Calculated properties

tantalum hafnium selenide (TaHfSe₄) (P2/m)
functional: PBE+D3(BJ)
average layer-to-layer distance: 6.088 angstrom

gallium aluminum arsenide (GaAlAs₂) (Cm), (010) surface, thickness t = 6.0 Å
functional: HSE06@PBE
ionisation energy: 5.80 eV